First-principles data

crystal	symmetry	system	method	remark	isotropic ²⁷Al hyperfine coupling a [MHz]	axial ²⁷Al hyperfine coupling b (A∥ = a + 2b) [MHz]
α-aluminum(III) oxide	No. 167	Ni_{i}, charge +2, spin 1, about S6 symmetry, nucleus: Al with 6 O at 1.83 to 2.03 Å, 3.69 Å from the atom with the most spin, mean of 6 alike	DFT-HSE06	the isotropic part lacks core polarization	1.67	0.54